Task: estimate the HSE06 ΔSCF on r2SCAN geometries result for Zr on Ga's site next to interstitial H in beta-Ga2O3 [C2/m] (charge 0, on the Ga site with 6 O at 1.94 to 2.07 Å, atom: O with 2 Ga at 1.86 Å and 1 Zr at 2.07 Å, 2.1 Å from the defect) (remark: such values missed their lab check).
Answer: oxygen 1s core-electron binding energy minus its value at the same site in the defect-free lattice 0.21 eV and O 1s core-level shift with respect to the site-averaged pristine bulk value 0.34 eV

Q: What does HSE06 ΔSCF on r2SCAN+rVV10 geometries give for an O atom (bonded to 2 H, and to Si of the surface) of intact adsorbed H2O on clean β-Si3N4(10-10) surface (coverage = 0.76/nm2) (remark: not checked against measurements; less sure, as electrons probably drifted into a level that the hole pulls down)?
A: The shift in O 1s core ionisation energy relative to oxygen attached to 2 H in H2O gas is 3.16 eV.

Task: estimate the HSE06 ΔSCF result for an O atom (bonded to 2 Si at 1.59 to 1.70 Å with an angle of 151°; 3.8 Å from the defect's centre; 0.2 Å into the Si from the interface) at a Si vacancy (charge +1; spin moment 1 μB; 3.4 Å into the Si from the interface) in a stack of Si(001)–SiO2 interface model 3 (remark: atoms' shifts narrowly missed their lab check; one small model of the interface; the mean of any spin-split line; atoms move off their sites; the defect has rebonded away from its first site; includes this model's interface dipole).
Answer: O 1s binding energy shift relative to the average inside the defect-free amorphous SiO2 0.03 eV

Task: estimate the r2SCAN ΔSCF on r2SCAN+rVV10 geometries result for an O atom (bonded to H and C, and to Si of the surface; donating an H bond to F) of intact adsorbed MeOH on α-quartz SiO2(0001) with 9.7 F per nm² (coverage = 0.70/nm2) (remark: not checked against measurements).
Answer: O 1s core-level shift relative to O bonded to H and C in gas-phase methanol 1.15 eV, initial-state part of the O 1s shift (relative to O bonded to H and C in gaseous MeOH) 2.42 eV and final-state (screening) part of the O 1s shift (relative to O bonded to H and C in gaseous MeOH) -1.27 eV

Q: What does LAK ΔSCF on r2SCAN geometries give for an O atom (neighbours Ga at 1.83 Å (which has 4 O), In at 2.05 Å (5 O), In at 2.14 Å (5 O); 2.46 Å from the defect) at an O vacancy holding one H (charge +1; as H on metal; the missing O was bonded to 2 In and 1 Ga; nearest metals Ga at 1.7 Å, In at 2.4 Å, In at 2.6 Å, In at 3.3 Å and In at 3.6 Å) in amorphous In-Ga-Zn-O (In:Ga:Zn = 4:1:1) (remark: not checked against measurements; a learned potential made the glass; without the cell's charged background, about 0.2 eV higher per unit of positive charge)?
A: The ΔBE(O 1s) relative to the O mean in the defect-free film is 0.61 eV.

Q: What does HSE06 ΔSCF give for an O atom (bonded to 1 Zn at 1.99 Å and 2 In at 2.04 Å; 3.5 Å from the defect's centre; 1.2 Å into the amorphous InGaZnO4 from the interface) at an O vacancy with added H (charge +1; 1.3 Å into the amorphous SiO2 from the interface) in a stack of a-SiO2-coated a-InGaZnO4 (remark: atoms' shifts narrowly missed their lab check; one small model of the interface; includes a wider rearrangement of the stack; atoms move off their sites; the passivant doesn't stay bonded at the defect; a lower structure may be missing)?
A: The O 1s binding energy shift relative to the average inside the defect-free amorphous InGaZnO4 is -0.06 eV.

Q: What does HSE06 ΔSCF on r2SCAN geometries give for an O atom (of a hydroxyl; neighbours Ga at 1.93 Å (which has 5 O), Zn at 2.02 Å (5 O), Zn at 2.14 Å (4 O); H at 0.983 Å; 0.98 Å from the defect) at interstitial H (charge +1; as a hydroxyl; nearest metals Zn at 2.3 Å, Ga at 2.6 Å, Ga at 2.6 Å, Zn at 2.6 Å and Zn at 2.7 Å) in a-GaZnO (Ga:Zn = 1:1) (remark: a learned potential made the glass; without the cell's charged background, about 0.2 eV higher per unit of positive charge)?
A: The ΔBE(O 1s) relative to the O mean in the defect-free film is 1.16 eV.

Task: estimate the r2SCAN ΔSCF on r2SCAN+rVV10 geometries result for an O atom (bonded to H and C; donating an H bond to O) of intact adsorbed acetylacetone (enol) on pristine In0.5Ga0.5As(110) (coverage = 0.69/nm2) (remark: not checked against measurements; the alloy is an ordered stand-in; less sure, as electrons probably drifted into a level that the hole pulls down).
Answer: O 1s core-level shift (CLS) vs. O bonded to H and C in gas-phase Hacac -0.15 eV and final-state (screening) part of the O 1s shift (relative to O bonded to H and C in gaseous Hacac) -1.90 eV

Task: estimate the HSE06 ΔSCF on r2SCAN geometries result for a defect pair of Hf-site Ta and the O vacancy in HZO [Pc, #7] (polar orthorhombic phase, Hf and Zr in alternate (001) planes, charge +1, on the O site with 2 Hf at 2.13 to 2.25 Å and 2 Zr at 2.13 to 2.26 Å, atom: O with 1 Ta at 1.93 Å, 1 Hf at 2.20 Å and 1 Zr at 2.24 Å, 1.9 Å from the defect) (remark: such values missed their lab check).
Answer: oxygen 1s core-electron binding energy minus its value at the same site in the defect-free lattice 0.44 eV and O 1s core-level shift with respect to the site-averaged pristine bulk value 0.20 eV

Task: estimate the HSE06 ΔSCF on r2SCAN geometries result for the O atom (of those within 4 Å) whose 1s level changes most at an O vacancy (charge 0) in amorphous In-Ga-Zn oxide (In:Ga:Zn = 2:1:3) (remark: not checked against measurements; a learned potential made the glass; some sites may ionize in a larger cell; some sites include a lasting rearrangement of the glass).
Answer: avg. ΔBE(O 1s) (5 sites bonded to 1 In + 1 Ga + 2 Zn, vs. mean O BE of the defect-free film) 0.31 eV

Q: What does HSE06 ΔSCF on r2SCAN geometries give for a defect pair of O-site F and the O vacancy in hafnon (hafnium silicate) (charge -1, atom: O with 1 Si at 1.75 Å and 2 Hf at 2.10 to 2.21 Å, 4.8 Å from the defect) (remark: such values missed their lab check)?
A: The O 1s core-electron binding energy shift (ΔCEBE) relative to the pristine lattice is -1.16 eV.

Q: What does HSE06 ΔSCF give for an O atom (bonded to 2 Si at 1.59 to 1.61 Å with an angle of 137°; 3.7 Å from the defect's centre; 3.1 Å into the amorphous SiO2 from the interface at the Si face (0001) of 4H-SiC) at a Si dangling bond (backed by three C) with added F (charge 0; at the interface at the Si face (0001) of 4H-SiC) in a stack of nitrided SiO2 layer on the basal faces of 4H-SiC (remark: atoms' shifts narrowly missed their lab check; one small model of the interface)?
A: The O 1s core-level shift relative to the same atom in the defect-free structure is -0.06 eV.

Task: estimate the r2SCAN ΔSCF result for a defect pair of Hf-site Nb and a N interstitial defect in baddeleyite-type hafnium oxide (charge +2, atom: O with 1 N at 1.44 Å, 2 Hf at 2.16 to 2.41 Å and 1 Nb at 2.19 Å, 1.4 Å from the defect) (remark: such values missed their lab check).
Answer: oxygen 1s core-electron binding energy minus its value at the same site in the defect-free lattice 2.88 eV, O 1s core-level shift with respect to the site-averaged pristine bulk value 2.64 eV, initial-state term of ΔE_B(O 1s) (defective minus perfect crystal, same site) 3.00 eV and screening contribution to the O 1s binding-energy shift with respect to the corresponding site in the pristine crystal -0.12 eV

Task: estimate the r2SCAN ΔSCF result for an O atom (neighbours Ga at 1.90 Å (which has 5 O), In at 2.10 Å (4 O), In at 2.25 Å (6 O); 2.46 Å from the defect) at an O vacancy with one H 4.1 Å away (charge -1; as H on metal; the missing O was bonded to 1 In and 2 Ga; the metals nearest to the vacant site are In at 1.6 Å, In at 1.6 Å, In at 2.9 Å, In at 3.2 Å and Ga at 3.5 Å) in a-InGaO (In:Ga = 2:1) (remark: not checked against measurements; a learned potential made the glass; metals trap two of the electrons, and in HSE06 such forms are almost never as stable as charge +1; without the cell's charged background, about 0.2 eV higher per unit of positive charge).
Answer: ΔBE(O 1s) relative to the O mean in the defect-free film -1.11 eV

Task: estimate the LAK ΔSCF on r2SCAN geometries result for an O atom (neighbours Zn at 1.91 Å (which has 3 O), Ga at 1.92 Å (4 O), In at 2.22 Å (6 O), Zn at 2.30 Å (3 O); 2.72 Å from the defect) at an O vacancy holding one H (charge -1; as H on metal; the missing O was bonded to 1 In and 3 Zn; nearest metals Zn at 1.7 Å, In at 1.8 Å, Zn at 2.2 Å, Zn at 2.5 Å and Zn at 3.5 Å) in amorphous In-Ga-Zn-O (In:Ga:Zn = 1:1:2) (remark: not checked against measurements; a learned potential made the glass; it may ionize in a larger cell; metals trap two of the electrons, and in HSE06 such forms are almost never as stable as charge +1; without the cell's charged background, about 0.2 eV higher per unit of positive charge).
Answer: ΔBE(O 1s) relative to the O mean in the defect-free film 0.28 eV

Task: estimate the LAK ΔSCF on r2SCAN geometries result for an O atom (neighbours Ga at 1.86 Å (which has 4 O), Ga at 1.90 Å (3 O), Zn at 1.99 Å (4 O); 3.15 Å from the defect) at an O vacancy with one H 2.6 Å away (charge -1; as H on metal; the missing O was bonded to 1 In, 1 Ga and 2 Zn; the metals nearest to the vacant site are Ga at 1.6 Å, In at 1.7 Å, Zn at 2.2 Å, Zn at 2.3 Å and Zn at 3.6 Å) in amorphous In-Ga-Zn-O (In:Ga:Zn = 2:1:1) (remark: not checked against measurements; a learned potential made the glass; metals trap two of the electrons, and in HSE06 such forms are almost never as stable as charge +1; without the cell's charged background, about 0.2 eV higher per unit of positive charge).
Answer: ΔBE(O 1s) relative to the O mean in the defect-free film 0.27 eV